amorphous InGaZnO4 generated with a cooling rate of 3 K/ps, O atom (bonded to 4 In; 3.80 Å from the defect) at an O vacancy holding one H (charge +1; as H on metal; the missing O was bonded to 1 In, 1 Ga and 2 Zn; nearest metals Ga at 1.9 Å, Zn at 2.1 Å, Zn at 2.5 Å, In at 2.6 Å and Ga at 3.5 Å) by r²SCAN (remark: such values missed their lab check; a learned potential made the glass) → C_Q (e²qQ/h) of ¹⁷O 1.65 MHz, η (EFG) 0.25